[GGA-PBE] SrCaZr2O6 in P4/mmm, No. 123: calculated band gap = 3.32 eV
[DFT-LDA] Al4AsP3 in P-43m, No. 215: bulk modulus = 87 GPa
[GGA-PBEsol] CrSi2-type WAl2 in P6222: density of states within about 0.2 eV of the Fermi level = 0.736 states/eV per atom
[DFT-LDA] NiCu2Al in R-3m, No. 166: calculated band gap = 0.00 eV